DFT results

[transition-state theory on rev-vdW-DF2//r2SCAN+rVV10] OH-terminated amorphous HfO2 (6.7 OH nm⁻²), tetrakis(dimethylamido)hafnium adsorbed on a full inhibitor layer of ethanol (bound by EtOH + OH* → C2H5O* + H2O; 5.9 per nm²), less one molecule per cell,, 1.19 nm² surface unit cell (remark: not checked against measurements; one patch of a glass that a learned potential made; with estimated vibrations): decadic logarithm of the molecular desorption rate constant in s⁻¹ at 150 °C = 12.1
[transition-state theory on optB88-vdW//r2SCAN+rVV10] clean (110) surface of molybdenum, tricarbonyl(trimethylenemethane)ruthenium adsorbed on a full inhibitor layer of butanethiol (bound by BuSH → C4H9S* + ½ H2; 5.9 per nm²), less one molecule per cell,, 1.54 nm² surface unit cell (remark: not checked against measurements; with estimated vibrations): decadic logarithm of the molecular desorption rate constant in s⁻¹ at 150 °C = 12.3
[transition-state theory on optB88-vdW//r2SCAN+rVV10] clean (110) surface of tungsten, tetraisopropoxohafnium adsorbed on a full inhibitor layer of acetic acid (bound by AcOH → C2H3O2* + ½ H2; 7.4 per nm²), less one molecule per cell,, 1.48 nm² surface unit cell (remark: not checked against measurements; with estimated vibrations): decadic logarithm of the molecular desorption rate constant in s⁻¹ at 150 °C = 9.0, decadic logarithm of the molecular desorption rate constant in s⁻¹ at 250 °C = 11.1, decadic logarithm of the molecular desorption rate constant in s⁻¹ at 350 °C = 12.5
[transition-state theory on HSE06-D3(BJ)//r2SCAN+rVV10] α-cristobalite SiO2(101) with 4.9 Cl per nm², aniline adsorbed, 1.63 nm² cell (remark: not checked against measurements): decadic logarithm of the molecular desorption rate constant in s⁻¹ at 150 °C = 11.9, decadic logarithm of the molecular desorption rate constant in s⁻¹ at 250 °C = 12.8